Simulation summary

formula, system, functional, result
atomic O adsorbed on Ru(10-15) precovered with 1.2 dmpd per nm², "1.69 nm² cell, dmpd: 2,4-dimethylpentadienyl", rev-vdW-DF2, net adsorbate charge (Bader partitioning of the electron density) -0.84 e; Δφ on adsorption 0.08 eV; wavenumber of the stiffest harmonic adsorbate mode 554 cm⁻¹
N2H4 adsorbed on Rh(111) precovered with 9.9 F per nm², 1.01 nm² cell, rev-vdW-DF2, net adsorbate charge (Bader partitioning of the electron density) 0.61 e; Δφ on adsorption -1.07 eV; wavenumber of the stiffest harmonic adsorbate mode 3333 cm⁻¹
cyclo[CH2CHCHCHCHCH] adsorbed on Ir(100), -, rev-vdW-DF2, "net adsorbate charge (Bader partitioning of the electron density) -0.12 e; adsorbate-induced work function change, one adsorbate per 1.19 nm² -0.95 eV; wavenumber of the stiffest harmonic adsorbate mode 3089 cm⁻¹"
TiI4 on the fully Si–H terminated Si(111) surface, "undissociated, 0.87 molecules/nm²", r2SCAN+rVV10, Bader net charge on the adsorbed molecule or its fragments 0.02 e; vacuum level shift ΔE_vac due to adsorption -0.03 eV